First-principles data

Within r²SCAN, the (001) CaPdIn2 surface [Cmcm, No. 63] (t_film = 11.6 Å) is found to have a work function of 4.13 eV.
The (001) surface of MgLa2 [Cmcm] (5.7 Å film) was studied in SCAN+rVV10 (remark: doubtful: the cells may differ in a second way, such as a distortion that only some of them made, so their differences needn't come from the stated change), where its work function equals 3.29 eV.
Within PBEsol, La3PdPt3Ga4 [Imm2, No. 44] is found to have a formation energy of -0.93 eV per atom.
NaMg2AlSe2S2 [Fmm2, No. 42] was studied in vdW-DF2 (remark: doubtful: it relaxed to a cell whose proportions differ from the given one's by over 8%), where its mean electron effective mass equals 0.23 electron masses.
the (100) Zn3STe2 surface [Imm2, No. 44] (t_film = 12.4 Å) was studied in HISS, where its calculated band gap equals 3.14 eV.
Within PBEsol, the (110) surface of La8Ag2Al [C2/m] (14.8 Å film) is found to have a density of states within about 0.2 eV of the Fermi level of 1.254 states/eV per atom.
GeSiC3 [Cm, No. 8] was studied in r²SCAN, where its lattice constant a equals 10.36 Å, its lattice constant b equals 2.869 Å and its lattice constant c equals 7.647 Å.
Within r²SCAN, Heusler MgNi2Sb is found to have a density of states within about 0.2 eV of the Fermi level of 0.404 states/eV per atom and a mean Fermi velocity of 6.566 10⁵ m/s.